Li2MgHf2N4 [R-3m]
functional: r2SCAN
incompressibility: 165 GPa